DFT results

When the Ni5 S8(100) surface (F-43m) (treated as non-magnetic) is calculated with PBEsol, the work function Φ is 5.38 eV.

When the Hg3 Mg8 Se12 Zn1(323) surface (P1) is calculated with r2SCAN, the specific surface energy is 0.44 J/m².

We ran r2SCAN on TbAuIn2 (Cmcm) and found that its ΔH_f is -0.64 eV per atom.

When Al1 Mn5 Ti6 (Immm) is calculated with r2SCAN, the bulk modulus K is 58 GPa.

We ran r2SCAN on the Hf1 N1 Ti2(021) surface (Cmmm) and found that its specific surface energy is 2.38 J/m².

We ran r2SCAN on Fe1 N2 Sr2 (P-1) and found that its bulk modulus K is 73 GPa.

We ran r2SCAN+rVV10 on Hf3 Si1 (P42/n) and found that its volume per atom is 19.6 Å³/atom.

When SrPb2Cl6 (Pnnm) is calculated with r2SCAN, the density is 3.91 g/cm^3, the energy above the convex hull of competing phases is 53 meV per atom and the cohesion energy is 3.52 eV per atom.

We ran RPBE on Ni3 Si2 (Cmcm) (compare: mixture) and found that its RPBE equilibrium volume is 11.74 Å³/atom and its RPBE formation energy is -0.487 eV per atom. When Ni3 Si2 (orthorhombic, Cmc21) is measured, the formation enthalpy is -224 kJ/mol, or -0.464 eV/atom (298 K).

When a neutral Pd vacancy in BaPdS2 (Cmcm) (Pd-rich) is calculated with r2SCAN+rVV10, the formation enthalpy is 1.47 eV.

When Ga1 Ir2 (Pnma) is calculated with r2SCAN, the density is 17.85 g/cm^3, the energy above the convex hull of competing phases is 80 meV per atom, the cohesion energy is 5.91 eV per atom and the D(E_F) is 0.67 per eV per atom.

We ran HSE06 on Ba3 Hf1 O15 Ta4 (Pc) and found that its computed band gap is 3.87 eV.

When Hf (Fm-3m) (treated as non-magnetic) is calculated with r2SCAN, the density is 13.27 g/cm^3, the cohesion energy is 6.34 eV per atom and the D(E_F) is 1.339 per eV per atom. In the lab, Hf (P63/mmc) shows a cohesive energy of 619 kJ/mol (0 K). In the lab, Hf (hcp, P63/mmc) shows a density of 13.29 g/cm³ (298 K).

When Ge3 Rh1 Sr1 (I4mm) is calculated with r2SCAN, the density is 6.75 g/cm^3, the energy above the convex hull of competing phases is -7 meV per atom, the cohesion energy is 4.38 eV per atom and the D(E_F) is 0.33 per eV per atom.

We ran r2SCAN on Ag1 Cu1 Si1 Te4 Zn1 (I-4) and found that its density is 5.72 g/cm^3, its energy above the convex hull of competing phases is 0 meV per atom and its cohesion energy is 2.98 eV per atom.

We ran r2SCAN0 on NaBa7Sr8(O2)16 (P1) and found that its volume per atom is 15.3 Å³/atom.

We ran r2SCAN on Mn2V3O8 (C2/m) and found that its total magnetic moment per atom is 0.00 μ_B/atom.

We ran r2SCAN+rVV10 on Al3 Ca2 Pd4 (Cmce) and found that its ⟨γ⟩_Wulff is 1.372 J/m², its fraction of the Wulff shape covered by the predominant {hkl} family is 29 %, its equilibrium crystal shape (ECS) flatness is 1.08, its equilibrium crystal shape (ECS) elongation is 1.05, its sphericity Ψ of the equilibrium particle shape is 0.96 and its ΔE_f (5 nm particle) is -0.632 eV per atom.

When the Cu4 Pt5(301) surface (I4/mmm) is calculated with r2SCAN, the ΔE_C* (r2SCAN) is 1.914 eV, the CH3 adsorption energy using the regularized-restored SCAN (r²SCAN) functional is 0.35 eV and the difference in adsorption energy (C minus CH3) at the r2SCAN level is 1.56 eV.

When the (010) surface of ZnZrNb2O8 (C2/c) is calculated with r2SCAN+rVV10, the ionization energy (IE) calculated with a semilocal XC functional is 7.68 eV and the electron affinity at the semilocal level is 4.01 eV.

When ferroelectric LiTaO3 (R3c) is calculated with the study of doping limits (r2SCAN, against HSE06's band edges), the n-type Fermi-level limit below E_C is 0.33 eV and the p-type pinning energy relative to the VBM is 2.09 eV.

When Ag1 Nd3 S7 Si1 (P63) is calculated with r2SCAN+rVV10, the ΔH_f is -1.78 eV per atom.

We ran the study of a defect (r2SCAN, against HSE06's band edges) on a Ba-for-La substitution (BaLa) in Cl2 H1 La2 N1 (Ibam) and found that its E_f(defect) at E_F = (E_V + E_C)/2 for the most favorable chemical potentials is 1.77 eV.

We ran an optimally tuned hybrid (PBE-based) on scheelite SrWO4 (I41/a) and found that its tuned short-range Hartree–Fock exchange fraction is 25.7 % and its spread Ω of the Wannier function used in the optimal tuning is 1.08 Å².